MnRb2Br4 (I4/mmm, tetragonal), S-on-Br substitution (SBr) (next to 1 Mn), site fraction 1/16 / HSE06+SOC / calculated largest spacing between adjacent energy levels near the Fermi level: 2.405 eV / calculated gap between the highest occupied and lowest unoccupied levels: 1.356 eV / net magnetic moment of the simulation cell (spin only): 0.999 μ_B / maximum local spin moment: 4.520 μ_B / maximum absolute m_orb over all atomic sites: 0.009 μ_B
ZnCrSF5 (P1, triclinic), neutral O interstitial (O_i), calculated in a cell of 32 atoms / HSE06 hybrid DFT / calculated largest spacing between adjacent energy levels near the Fermi level: 2.307 eV / calculated gap between the highest occupied and lowest unoccupied levels: 2.307 eV / net magnetic moment of the simulation cell (spin only): 12 μ_B / maximum local spin moment: 2.572 μ_B